DFT results

formula; space group; system; theory; remark; result
Si0.5Ge0.5(100)-(2×1), with one H on each dimer atom; -; "etch step (*Ge)(*Si)GeH2 → the surface without it + GeH2(g) (GeH2 leaving; once the site has reacted with 1 H2), at the Ge that starts bonded to H at 1.53, H at 1.54, Si at 2.39 and Ge at 2.43 Å, whose 2.39 Å bond breaks, whose 2.43 Å bond breaks, 1.22 nm² cell"; HSE06-D3(BJ)//r2SCAN+rVV10; "r2SCAN+rVV10 missed its lab check on desorption; one random arrangement of the alloy"; reaction energy ΔE with the products at infinite separation 4.29 eV
Ge(100)-(2×1):H, one H per surface dimer atom; -; reaction Ge-H* + MgCp2 → Ge-C5H5* + MgH(C5H5) (ligand's swap with surface hydrogen), lateral cell area of 1.28 nm²; r2SCAN+rVV10; -; formed Ge-C bond length in the final state (FS) 2.04 Å
N in place of O at the (101) twin boundary in m-HfO2; -; most stable site, charge -1, one solute atom per 0.82 nm²; DFT (r2SCAN); no finite-size charge correction; "shortest N-Hf distance from the solute 2.09 Å; shortest N-O distance from the solute 2.62 Å; QTAIM charge of the N solute -1.79 e; Voronoi volume VV of solute N 13.2 Å³"
2H-tungsten(IV) selenide; #194; Mo–H complex (Mo_W–H_i), 2H polytype, at the measured lattice, charge +1, Cs symmetry, local vibrational mode: the highest of 3 found about its light atoms; DFT (r2SCAN); -; "Δω_harm (H→D at the defect) -394.5 cm^-1; harmonic H/D frequency ratio with the defect's H replaced by D 1.412"